First-principles data

HSE06@PBE gives an isolated sheet of Mo3Te5Se (remark: doubtful) an E_vac − E_VBM of 5.1 eV.
GGA-PBEsol gives a (100)-oriented ordered Sn0.5Si0.5O2 surface (space group P-42_1m, tetragonal) (4.5 Å thick film) an E_vac − E_VBM of 8.0 eV.
GGA-PBE gives the (10-10) surface of w-BN (space group P63mc) (8.9 Å film) an E_vac − E_VBM of 6.3 eV.
PBE+D3(BJ) gives a (11-20)-oriented CaAl2PbSi surface (space group P3m1, trigonal) (4.3 Å thick film) an E_vac − E_VBM of 4.3 eV.
WC predicts that a (100)-oriented rutile-type SiO2 surface (6.3 Å thick film) has an E_vac − E_VBM of 8.6 eV. Experiment gives SiO2 (amorphous) an ionisation energy of 9.4 eV.
PBE+D4 predicts that the (100) surface of Ga4AlAs5 (space group I-4) (18.0 Å film) has an E_vac − E_VBM of 4.9 eV.
r²SCAN predicts that a (110)-oriented tetragonal LaVO4 surface (7.9 Å thick film) has an E_vac − E_VBM of 7.4 eV.
LDA predicts that a (110)-oriented chalcopyrite AgAlTe2 surface (6.6 Å thick film) has an E_vac − E_VBM of 5.6 eV.
GGA-PBEsol predicts that a (11-20)-oriented CdZnSSe surface (space group P3m1, trigonal) (4.0 Å thick film) has an E_vac − E_VBM of 6.1 eV.
PBE0@PBE predicts that a (110)-oriented InP surface (18.7 Å thick film) has an E_vac − E_VBM of 5.9 eV. When it is measured, the ionisation energy is 5.69 eV (zincblende, (110) face, 300 K, photoemission).
WC gives a (11-20)-oriented Ga2CO surface (space group R3m, rhombohedral) (8.2 Å thick film) an E_vac − E_VBM of 4.9 eV.
PBEsol+D3(BJ) predicts that an isolated sheet of BiSbSTe2 (space group R3m, rhombohedral) (1 layer thick) (remark: doubtful) has an E_vac − E_VBM of 5.1 eV.
LDA predicts that an isolated sheet of Sb2SeSTe (space group P2/m, monoclinic) (layer count 2) has an E_vac − E_VBM of 5.4 eV.
HSE predicts that an isolated sheet of Hf3ZrS4Se4 (space group Pm, monoclinic) (layer count 2) has an E_vac − E_VBM of 6.3 eV.
GGA-PBEsol predicts that a (11-20)-oriented InGaPSb surface (space group P3m1, trigonal) (6.3 Å thick film) has an E_vac − E_VBM of 5.1 eV.
GGA-PBEsol gives a (11-20)-oriented Pb3CdS4 surface (space group R-3m, rhombohedral) (8.2 Å thick film) an E_vac − E_VBM of 4.8 eV.